Calculated properties

beryllium- and silicon-codoped wurtzite GaN, with 8.33% and 8.33% of cation sites occupied, respectively, zero external stress, random alloy modelled by one Ga₄₀Be₄Si₄N₄₈ SQS by DFT-HSE06 (remark: not checked against measurements) -> a lattice parameter 3.136 angstrom, c 5.100 angstrom
gaseous RuCp(CO), name: carbonyl(cyclopentadienyl)ruthenium by binary-encounter-Bethe (BEB) theory on Hartree-Fock orbitals with an ωB97M-V threshold (remark: not checked against measurements; Hartree-Fock's electronic state may differ from DFT's) -> total electron-impact ionization cross section Q_ion(50 eV) 17.6 Å², total electron-impact ionization cross section Q_ion(70 eV) 18.8 Å², total electron-impact ionization cross section Q_ion(100 eV) 18.5 Å², total electron-impact ionization cross section Q_ion(200 eV) 15.1 Å², total electron-impact ionization cross section Q_ion(500 eV) 9.02 Å², total electron-impact ionization cross section Q_ion(1000 eV) 5.52 Å²
SiH₄* + Br* → SiH₃* + HBr* on W(110) by r2SCAN+rVV10//rev-vdW-DF2 (remark: not checked against measurements) -> ΔE of reaction with adsorbates at infinite separation 2.38 eV
reaction W((CH3)3CN)2(N(CH3)2)2(g) + 5 SiH2I2(g) → WSi2(s) + 2 CH3C(CH2)CH3(g) + 2 CH3NCH2(g) + 3 SiI2(g) + 2 H2(g) + 2 NH3(g) + 4 HI(g) by RPBE//rev-vdW-DF2 (remark: this method missed its lab check, putting depositions too far uphill) -> electronic energy of reaction 6.50 eV, Gibbs free energy of reaction at 200 °C and 1 bar partial pressure of each gas -0.18 eV, Gibbs free energy of reaction at 300 °C and 1 bar partial pressure of each gas -1.45 eV, Gibbs free energy of reaction at 400 °C and 1 bar partial pressure of each gas -2.73 eV
wurtzite GaN doped with 16.7% B on the cation sites, (0001) thin film, in-plane biaxial strain +3%, one Ga₄₀B₈N₄₈ quasirandom supercell, homogeneous ferroelectric switching along the path through the planar h-BN-like configuration by HSE06 on r2SCAN+rVV10 geometries (remark: not checked against measurements) -> polarisation switching barrier 362.0 meV per formula unit
AbC CbA-stacked bilayer ZrSe₂ with antiparallel layer orientation, in-plane lattice strained -2% along both axes, site letters run upward, cations lowercase and anions uppercase by rev-vdW-DF2 (remark: not checked against measurements; rough, as the gap is nearly or fully closed; sensitive to the choice of valence shells) -> total energy relative to the AbC AcB stacking 69.04 meV per unit cell, interlayer distance between facing atomic planes 3.544 angstrom
SF₆ on the clean rutile TiO₂(110) surface, intact molecule, surface coverage 0.87 nm^-2 by rev-vdW-DF2//r2SCAN+rVV10 (remark: not checked against measurements; depends on the slab's thickness) -> adsorption energy, negative when adsorption is favourable -0.32 eV
the gas-phase reaction TaCl4(OEt) → TaHCl4 + MeCHO by r2SCAN-D4//PBE0-D3(BJ) (remark: not checked against measurements) -> ΔH_rxn at 298 K 223.5 kJ mol⁻¹